Relaxed structures from a DFT study of the aqueous cleavage of the Si-O bond of Si(OSiH3)(OH)F-OSiH3 (a cluster model of SiO2) by H3PO4 with H3O⁺; 3 further explicit waters, its parts already together

They can include metastable forms and fragments. Learned potentials proposed many of the starting structures.

The reactants' complex (1 F, 19 H, 11 O, 1 P and 3 Si atoms, charge +1, singlet), relaxed in B3LYP-D4 in a continuum of water:
35
pbc="F F F"
O 0.996 1.007 1.53
Si -0.42 1.804 1.498
F -0.361 2.904 2.671
O -1.659 0.848 1.823
Si -3.106 0.067 1.725
O -0.554 2.622 0.123
Si -1.486 3.135 -1.142
O -1.688 -2.416 -1.872
P -0.609 -1.864 -0.853
O 0.752 -2.416 -1.412
O -0.889 -2.218 0.559
O -0.648 -0.321 -1.101
O 2.781 -1.883 0.195
O 1.283 0.702 -2.591
O 2.689 0.629 -0.387
O 1.073 -1.497 2.245
H 1.023 0.071 1.908
H -3.394 -0.302 0.323
H -4.16 0.985 2.22
H -3.052 -1.134 2.585
H -0.753 2.869 -2.399
H -1.723 4.588 -0.993
H -2.775 2.405 -1.132
H -1.91 -3.358 -1.768
H 1.555 -2.276 -0.821
H 1.613 0.15 -3.32
H 0.034 0.049 -1.734
H 1.099 1.575 -2.976
H 3.577 -2.435 0.252
H 2.347 -1.882 1.086
H 2.206 0.698 -1.273
H 2.856 -0.362 -0.215
H 2.025 0.896 0.336
H 0.285 -1.847 1.75
H 0.992 -1.793 3.164

The products' complex (1 F, 19 H, 11 O, 1 P and 3 Si atoms, charge +1, singlet), relaxed in B3LYP-D4 in a continuum of water:
35
pbc="F F F"
O 1.947 0.033 -1.366
Si 0.351 0.008 -1.545
F 0.041 -1.084 -2.668
O -0.279 1.4 -2.002
Si -1.286 2.695 -2.188
O 1.956 -2.94 0.592
Si 0.654 -3.89 0.131
O -2.671 -0.847 0.796
P -1.309 -0.153 1.04
O -1.578 1.383 0.931
O -0.686 -0.58 2.321
O -0.376 -0.536 -0.177
O 2.587 1.147 1.002
O -3.642 -0.71 -1.561
O 0.507 2.886 1.403
O 1.832 -0.966 2.279
H 2.311 0.461 -0.547
H -0.944 3.719 -1.177
H -2.692 2.259 -2.028
H -1.076 3.233 -3.55
H 0.257 -3.583 -1.261
H -0.419 -3.546 1.083
H 1.017 -5.323 0.24
H 1.938 -1.738 1.631
H 1.911 1.852 1.17
H 0.819 -0.816 2.359
H -3.059 -1.148 -2.204
H -3.065 -0.779 -0.153
H 3.454 1.537 1.195
H -0.796 1.987 1.153
H -3.699 0.212 -1.862
H 0.511 3.283 2.29
H 2.775 -2.96 0.07
H 0.509 3.638 0.787
H 2.198 -0.133 1.816

An intermediate (1 F, 19 H, 11 O, 1 P and 3 Si atoms, charge +1, singlet), relaxed in B3LYP-D4 in a continuum of water:
35
pbc="F F F"
O 0.644 1.407 1.447
Si -0.733 0.467 1.701
F -1.033 1.306 3.158
O -0.644 -0.992 2.516
Si -0.686 -1.34 4.142
O -2.188 0.921 1.075
Si -3.038 0.627 -0.307
O 1.77 -1.832 0.266
P 0.29 -1.719 -0.254
O 0.193 -1.991 -1.725
O -0.307 -0.364 0.137
O -0.468 -2.847 0.549
O 0.151 1.973 -2.663
O -0.6 -0.412 -3.418
O 3.459 -0.279 -1.075
O 1.908 1.803 -0.703
H 0.803 2.091 2.116
H 0.403 -0.64 4.86
H -0.481 -2.804 4.239
H -1.998 -0.988 4.732
H -2.404 1.281 -1.475
H -4.387 1.208 -0.106
H -3.171 -0.827 -0.566
H 2.44 -1.276 -0.228
H -0.275 -1.104 -2.649
H -0.33 0.527 -3.143
H -0.696 -2.496 1.443
H -1.573 -0.433 -3.462
H 0.493 2.505 -3.402
H -0.631 2.454 -2.337
H 2.519 1.02 -0.881
H 3.585 -0.551 -1.999
H 4.352 -0.181 -0.703
H 1.385 1.621 0.174
H 1.245 1.867 -1.46

An intermediate (1 F, 19 H, 11 O, 1 P and 3 Si atoms, charge +1, singlet), relaxed in B3LYP-D4 in a continuum of water:
35
pbc="F F F"
O 0.165 -0.043 2.032
Si -1.078 0.044 0.91
F -2.163 0.582 2.12
O -2.07 -1.249 0.536
Si -3.487 -1.784 1.236
O -1.285 1.429 0.008
Si -2.336 2.706 0.211
O -1.101 -2.089 -1.83
P 0.286 -1.466 -1.468
O 1.233 -2.662 -1.214
O 0.151 -0.552 -0.271
O 0.821 -0.67 -2.683
O 0.523 1.794 -2.061
O 2.779 1.925 -0.479
O 2.64 0.147 1.314
O 3.405 -2.096 0.084
H -0.055 0.262 2.926
H -3.27 -2.113 2.662
H -3.854 -3.009 0.489
H -4.56 -0.776 1.094
H -2.117 3.585 -0.96
H -2.032 3.451 1.454
H -3.738 2.232 0.224
H -1.714 -1.988 -1.053
H 2.119 -2.459 -0.755
H 2.869 2.817 -0.11
H 0.699 0.346 -2.578
H 1.985 1.954 -1.066
H 0.257 2.475 -2.698
H -0.188 1.741 -1.377
H 2.675 0.891 0.583
H 2.931 -0.709 0.881
H 1.671 0.043 1.611
H 3.65 -2.81 0.698
H 4.189 -1.95 -0.473

An intermediate (1 F, 19 H, 11 O, 1 P and 3 Si atoms, charge +1, singlet), relaxed in B3LYP-D4 in a continuum of water:
35
pbc="F F F"
O 2.841 0.215 -0.519
Si 1.237 -0.049 -0.751
F 1.417 -1.079 -2.044
O 0.257 0.998 -1.56
Si -0.17 2.605 -1.444
O 1.097 1.149 0.82
Si 2.381 1.832 1.701
O -1.135 -2.977 -0.712
P -0.895 -1.949 0.333
O -2.028 -0.861 0.304
O -0.845 -2.63 1.736
O 0.456 -1.177 0.205
O -1.338 -2.67 -3.2
O -1.185 0.967 2.032
O -1.048 -0.244 -3.714
O -0.496 -1.001 3.772
H 3.445 -0.217 -1.142
H -1.144 2.8 -0.349
H -0.793 2.95 -2.74
H 1.034 3.434 -1.216
H 3.137 2.743 0.824
H 3.232 0.775 2.281
H 1.705 2.589 2.779
H -1.022 -1.231 4.556
H -1.217 -1.642 -3.423
H -0.693 -2.027 2.532
H -1.239 -2.793 -2.173
H -1.015 0.401 2.825
H -0.616 -3.162 -3.631
H -1.874 -0.095 0.934
H -1.638 1.771 2.333
H -1.907 0.207 -3.761
H 0.2 1.127 1.301
H -0.563 0.186 -2.973
H 0.423 -0.944 4.083
